MoTeSe [Pnma] by HSE06, on the structure from r²SCAN+rVV10 → ε∞ (HSE06) 13.29
KTlRe2O8 [I-4] by HSE06, on the structure from r²SCAN → ε∞ (HSE06) 3.01
orthorhombic lithium titanyl phosphate by HSE06, on the structure from r²SCAN+rVV10 → ε∞ (HSE06) 3.39
alpha-germanium selenide by HSE06, on the structure from r²SCAN+D4 → ε∞ (HSE06) 11.77
Rb4Hf4Ge3O16 [P1] by HSE06, on the structure from r²SCANh → ε∞ (HSE06) 2.44
NaLiMgAlBTe5 [C2221] by HSE06, on the structure from B3LYP → ε∞ (HSE06) 5.64
LuGa(BO3)2 [R-3] by HSE06, on the structure from r²SCANh → ε∞ (HSE06) 3.24
SnGeS2 [P21] by HSE06, on the structure from r²SCAN+rVV10 → ε∞ (HSE06) 8.96
galena (lead sulfide) by HSE06, on the structure from r²SCAN+rVV10 → ε∞ (HSE06) 13.30 [experiment: electronic permittivity 17.2 (298 K)]
titanium tin oxide Ti6Sn7O26 [P21] by HSE06, on the structure from r²SCAN → ε∞ (HSE06) 4.63
beryllium cadmium zinc phosphide BeCdZn2P4 [Pc] by HSE06, on the structure from r²SCAN → ε∞ (HSE06) 12.15
gadolinium bismuth iron oxide GdBiFe2O6 [Pmn21] by HSE06, on the structure from r²SCAN → ε∞ (HSE06) 6.01